Computed values

We ran DFT (r2SCAN) on the Dy-Ni-Au compound DyNi4Au (F-43m) and found that its C11 is 250 GPa, its C12 is 120 GPa and its C44 is 78.2 GPa. We ran DFT (r2SCAN) on SrCaLaSbO6 (P-1) and found that its cell volume per atom is 14.6 A^3/atom.